When C14 TaMn₂ is calculated with DFT-r2SCAN, the DOS near EF (about ±0.4 eV) is 1.345 states/eV per atom.